Hf(NH3)CpCl2 adsorbed on Hf/N-terminated HfN(100) by rev-vdW-DF2 (remark: the program warned about an electronic state; some starts fell apart, so it may be short-lived) → longest Hf-Cl bond length within the adsorbate 2.64 Å, Hf-N bond length within the adsorbate 2.45 Å